formula; symmetry; functional; volume [Å³ per atom]
RbCdAs; #187; r2SCAN; 33